As-substituted 2H-MoSe2 (P63/mmc, 2.08% of Se replaced, N_As = 6.7×10²⁰ cm⁻³), layered bulk crystal, periodic neutral dopants, pristine r2SCAN+rVV10 cell, no SOC by r2SCAN on r2SCAN+rVV10 geometries (remark: the same calculation in HSE06 missed its lab check) => optical mass m_opt of the pristine host in the rigid-band approximation (RBA) at equivalent hole doping 1.00 mₑ, bare plasma frequency ω_p of the pristine host under rigid-band p-type doping to the same carrier density 0.963 eV
(111) surface of silicon with one F atop every top-layer Si atom, etch step (*Si)3Si• + CHF3(g) → (*Si)3SiF + CHF2(g) (the dangling bond taking F from CHF3), 1.15 nm² slab cell by r2SCAN+rVV10 => bond distance of the new Si–F bond in the final state 1.60 Å